Calculations on the initial uptake of SiH2I2 after the inhibitor (dimethylamino)trimethylsilane (100 Pa; a layer with a one-molecule gap in each cell wherever it stays, which leaves SiOCH with none) on Si(100)-(2×1), with one H on each dimer atom versus methylated amorphous SiO2 (a model of SiOCH), with 2.8 Si-CH3 and 1.4 OH per nm² (precursor pressure of 10 Pa) with transition-state theory on optB88-vdW//r2SCAN+rVV10 (no better than guessing on published processes) (remark: r2SCAN+rVV10 missed its lab check on sticking probabilities; first steps on ideal surfaces, not a film's selectivity; one patch of a glass that a learned potential made; the limits are for a further step that takes 1 s or no time; the slab may have a lower form; this approach missed its lab check on selectivity; uptake on H-terminated Si is rough) yield a lower bound for the base-10 logarithm of the ratio of uptake rates on H-passivated Si versus SiOCH at 250 °C of -6.4, a lower bound for the base-10 logarithm of the ratio of uptake rates on H-passivated Si versus SiOCH at 400 °C of -4.6, a lower bound for the base-10 logarithm of the ratio of uptake rates on H-passivated Si versus SiOCH at 550 °C of -3.4, an upper bound of log₁₀ of the uptake rate on hydrogen-terminated silicon relative to SiOCH at 250 °C of -4.4, an upper bound of log₁₀ of the uptake rate on hydrogen-terminated silicon relative to SiOCH at 400 °C of -3.0 and an upper bound of log₁₀ of the uptake rate on hydrogen-terminated silicon relative to SiOCH at 550 °C of -2.1.